Compound, Symmetry, Functional, Polycrystalline shear modulus in the Voigt-Reuss-Hill approximation [GPa], Hill-averaged Young's modulus [GPa], νH, Longitudinal wave speed cL in a polycrystal [km s⁻¹], Polycrystalline shear wave velocity [km s⁻¹], Elastic-constant Debye temperature TD [K]
monoclinic ordered Sr1.5Ca1.5Ge5, "C2, #5", PET-OMat-S (machine-learned potential), 23.14, 58.25, 0.259, 3.913, 2.232, 253.3